First-principles data

## NiCo3 (11-20) surface in R-3m, 3.7 Å film
DFT (r2SCAN) results
net magnetic moment: 1.68 μB per atom

## RhLiRbF6 (11-20) surface in P312, 5.3 Å film
DFT (r2SCAN) results
net magnetic moment: 0.11 μB per atom

## YMnAu4 in P4/mmm
DFT (PBEsol) results
net magnetic moment: 0.66 μB per atom

## Ag2MnCr2S6 in C2/m
r2SCAN+rVV10 results
net magnetic moment: 0.82 μB per atom

## CrHfP in Pnma
rMS-RPBEl results
net magnetic moment: 0.37 μB per atom

## Al2Co3Si in P4/mmm
DFT (PBEsol) results
net magnetic moment: 0.19 μB per atom

## Co8Mo (001) surface in I4/mmm, 3.5 Å film
PBEsol+SOC results
remark: doubtful
net magnetic moment: 1.24 μB per atom

## Ni4Pt2Pd3Co4 in Cm
DFT (r2SCAN) results
net magnetic moment: 0.98 μB per atom

## CuSrO2, (100)-oriented slab, about 9 Å thick, with Zn for the outermost Cu
DFT (r2SCAN) results
net magnetic moment: 0.01 μB per atom

## Ga3Mn2Ti (100) surface in Cmmm, 5.7 Å film
DFT (PBEsol) results
remark: doubtful
net magnetic moment: 0.80 μB per atom

## Pd3V (0001) surface in P6_3/mmc, 6.6 Å film
HISS results
remark: doubtful: the cells may be in different spin or electronic states, so their differences needn't come from the stated change
net magnetic moment: 0.67 μB per atom

## AuAgPdCr in Pmmm
hybrid DFT (HSE06) results
net magnetic moment: 1.12 μB per atom